amorphous layers of HfO2 and SiO2 between TiN(001) contacts with 1.7 × 10¹⁴ cm⁻² of additional oxygen, O on N's site (in the electrode's outer plane against the amorphous HfO2; nearest its centre are O at 0.0 Å, Ti at 2.1 Å and Ti at 2.2 Å) in a stack by PBEsol on r2SCAN geometries (remark: atoms' shifts narrowly missed their lab check; one small model of the interface; the stack has a lower, rebuilt form) -> initial-state Ti 2p binding-energy shift caused by the defect (one atom 2.1 Å from the defect's centre) 0.15 eV, initial-state Ti 2p binding-energy shift caused by the defect (mean over 3 atoms 2.2 Å from the defect's centre, the lower in value of 2 sorts there) 0.06 eV, initial-state Ti 2p binding-energy shift caused by the defect (one atom 2.2 Å from the defect's centre, the higher in value of 2 sorts there) 0.12 eV, initial-state O 1s binding-energy shift caused by the defect (one atom 2.8 Å from the defect's centre) 0.06 eV, initial-state N 1s binding-energy shift caused by the defect (mean over 4 atoms 2.9 Å from the defect's centre) 0.05 eV, initial-state O 1s binding-energy shift caused by the defect (mean over 2 atoms 3.0 Å from the defect's centre) 0.07 eV
monoclinic HfO2(010) between TiN(001) electrodes with 7.5 more O per nm², interstitial O (0.3 Å into the electrode from the electrode's outer plane; nearest its centre are O at 0.0 Å, Ti at 2.0 Å and Ti at 2.1 Å) in a stack by PBEsol on r2SCAN geometries (remark: atoms' shifts narrowly missed their lab check; one small model of the interface; includes a wider rearrangement of the stack; atoms move off their sites) -> initial-state Ti 2p binding-energy shift caused by the defect (one atom 2.0 Å from the defect's centre) -0.05 eV, initial-state Ti 2p binding-energy shift caused by the defect (one atom 2.1 Å from the defect's centre, the lower in value of 2 sorts there) 0.04 eV, initial-state Ti 2p binding-energy shift caused by the defect (one atom 2.1 Å from the defect's centre, the higher in value of 2 sorts there) 0.11 eV, initial-state Ti 2p binding-energy shift caused by the defect (one atom 2.3 Å from the defect's centre) 0.07 eV, initial-state O 1s binding-energy shift caused by the defect (one atom 2.5 Å from the defect's centre) 0.42 eV, initial-state N 1s binding-energy shift caused by the defect (one atom 2.6 Å from the defect's centre) 0.92 eV